Computed values

Compound & Space group & System & Method & Remark & Result \\
\hline
4H-SiC & P6$_3$mc, no. 186 & N-S pair ($\mathrm{N_{i}}$–$\mathrm{S_{C}}$), 4H polytype, charge -1, on the C site with 4 Si at 1.88 to 1.90 Å, atom: N with 4 Si at 1.76 to 1.82 Å, part of the defect & DFT-r2SCAN & - & Bader charge of N (ground state) -2.33 e \\
pristine GaN(10$\bar{1}$0) & - & surface N atom (bonded to 3 Ga, and to Si of the adsorbate; level with the adsorbate-free surface's top heavy atom; one of 2 alike) beside reacted trisilylamine (split into H7NSi3 (on N) and 2 × H (on Ga)), surface coverage 1.01 nm⁻² & r2SCAN on r2SCAN+rVV10 geometries & other products may be lower & Bader charge of N (ground state) -1.89 e; Bader charge of N (with the core hole, counting its charge) -1.51 e \\
HfO$_2$($\bar{1}$11) (monoclinic, hydroxylated, 2.3 terminal OH nm⁻² + 2.3 bridging OH nm⁻²) & - & N atom (in C6H17HfN3; bonded to 2 C and Hf, and to Hf of the surface; N-C 1.48 Å, N-Hf 2.18 Å, N-surface Hf 2.39 Å) of the adsorbed product of the step O-Hf(NMe2)3* + O → O-Hf(NMe2)2(NMeCH2)* + OH (earlier: Hf(NMe2)4 binds at O-H and loses NMe2 as HNMe2), surface coverage 0.76 nm⁻² & r2SCAN on r2SCAN+rVV10 geometries & the product may have lower forms & Bader charge of N (ground state) -1.30 e; Bader charge of N (with the core hole, counting its charge) -1.22 e; adsorbate's gain of Bader electrons with the core hole (which overstates the charge transfer) 0.21 \\
clean Cu(111) & - & N atom (bonded to H, N and C, and to Cu of the surface) of intact adsorbed tBuNHNH2, surface coverage 1.14 nm⁻² & r2SCAN on r2SCAN+rVV10 geometries & - & Bader charge of N (ground state) -0.77 e; Bader charge of N (with the core hole, counting its charge) -0.90 e; adsorbate's gain of Bader electrons with the core hole (which overstates the charge transfer) 0.51 \\
β-Si$_3$N$_4$ & - & O-Hf pair ($\mathrm{O_{i}}$–$\mathrm{Hf_{Si}}$), charge state -2 & DFT-r2SCAN & - & Bader charge of N (mean over 2 atoms 3.1 Å from the defect's centre) -2.31 e; Bader charge of N (one atom 3.2 Å from the defect's centre) -2.18 e; Bader charge of Si (one atom 3.4 Å from the defect's centre) 3.08 e; Bader charge of N (one atom 3.6 Å from the defect's centre) -2.31 e; Bader charge of N (one atom 5.2 Å from the defect's centre) -2.21 e; Bader charge of Si (one atom 6.0 Å from the defect's centre) 3.07 e \\